Simulation summary

compound	symmetry	functional	computed smallest direct gap [eV]
NaAsTeO₆	P3̄1c, no. 163	HSE	4.96